Simulation summary

Ag2CuSiTe4 [I-4, tetragonal] | r2SCAN+rVV10 | Ag 4d PDOS at EF (states/eV/Ag atom): 0.30 | Cu 3d PDOS at EF (states/eV/Cu atom): 0.69 | Si 3p PDOS at EF (states/eV/Si atom): 0.060 | Te 5s PDOS at EF (states/eV/Te atom): 0.008 | Te 5p PDOS at EF (states/eV/Te atom): 1.08
C8H14O6 [P2_1, monoclinic] | r2SCAN+rVV10 shifted to the HSE06 gap | threshold energy for direct absorption of 1 per micrometer: 7.58 eV | computed offset of the absorption onset above the band gap: 0.12 eV | threshold energy for direct absorption of 10 per micrometer: 8.22 eV | direct absorption coefficient at 589 nm: 0.00 per μm | photovoltaic efficiency limit of a 0.5 μm film from direct optical transitions: 0.0 %